Simulation summary

1. Hf<sub>4</sub>Cr (I4/m), under 6 GPa: DFT (r2SCAN) lowest Γ-point phonon frequency excluding acoustic modes (imaginary reported as negative) 34.74 1/cm
2. Ge<sub>5</sub>C (P-6m2): DFT-PBEsol lowest Γ-point phonon frequency excluding acoustic modes (imaginary reported as negative) 40.65 1/cm